Simulation summary

* Y<sub>2</sub>Pt<sub>3</sub>CuGe<sub>4</sub> in P-4m2, neutral vacancy on the Pt sublattice (4-fold site), 30-atom cell, μ<sub>i</sub> = μ<sub>i</sub>(pure element): r2SCAN+SOC (remark: doubtful: it includes the strain energy of another functional's geometry) energy of formation 1.96 eV
* SrIn<sub>6</sub>Ga<sub>2</sub> in P4/mmm, neutral In on the Sr site, 36-atom cell, μ<sub>i</sub> = μ<sub>i</sub>(pure element): r2SCAN+D3(BJ) (remark: doubtful: it includes the strain energy of another functional's geometry) energy of formation 2.45 eV